Simulation summary

- AlB2-type holmium diboride: B3LYP ΔE_f -0.59 eV atom⁻¹
- NbTbBa2O6 (I4/m, No. 87): revPBE+D3 ΔE_f -3.08 eV atom⁻¹
- CsCl-type TmAu (Pm-3m): LDA ΔE_f -0.93 eV atom⁻¹
- Rh2FeSn (I4/mmm): MACE-MPA-0 (a learned potential that was trained on PBE), at its own relaxed structure and not DFT's ΔE_f -0.31 eV atom⁻¹
- Hg3AsS4Br (P63mc): r²SCAN ΔE_f -0.28 eV atom⁻¹
- RhSn2 (I4/mcm): LAK ΔE_f -0.20 eV atom⁻¹
- olivine-type cadmium orthogermanate (Pnma, No. 62): rVV10 ΔE_f -1.49 eV atom⁻¹
- BaZnF4 (Cmc21): MS2 ΔE_f -3.08 eV atom⁻¹